Crystal	Space group	Method	Formation energy per atom [eV/atom]
Hf2SeSF4	P4/mmm	DFT-PBE	-2.7
rhombohedral CdMg4SeTe4	R-3m	DFT (r2SCAN)	-0.9
orthorhombic ordered Ta0.5Nb0.5C	Imm2	SevenNet-0 (machine-learned potential)	-0.2
Cd3HgZnSe5	Cc	PET-OMAD-S (machine-learned potential)	-0.5
orthorhombic Ta3NbWMo3	Cmm2	PET-OMAD-S (machine-learned potential)	-0.1
triclinic In4Al2B2Sb3As5	P1	DFT-PBEsol	0.1
hexagonal ordered Sn0.25Ge0.75	P6_3mc	DFT-PBEsol	0.1
Co4HfTiSi4	Cmmm	RPBE	-0.6